First-principles data

| Compound | Space group | System | Theory | Remark | Surface energy [J/m2] |
|---|---|---|---|---|---|
| ZnCdMg2Se4 | Cm | (010) slab, slab thickness = 4.2 Å | r2SCAN+D3(BJ) | doubtful: it includes the strain energy of another functional's geometry | 0.47 |